First-principles data

Mn4GaAl (space group Cmmm) was studied in SCAN+rVV10, where its density of states within about 0.2 eV of the Fermi level equals 1.010 states/eV per atom.
marcasite-type OsN2 was studied in r²SCAN, where its density of states within about 0.2 eV of the Fermi level equals 0.259 states/eV per atom.
Within HSE, Hf2TiCN (space group R3m) is found to have a density of states within about 0.2 eV of the Fermi level of 0.446 states/eV per atom.
WNi (space group P4/mmm) was studied in r²SCAN, where its density of states within about 0.2 eV of the Fermi level equals 0.821 states/eV per atom and its mean Fermi velocity equals 4.270 10⁵ m/s.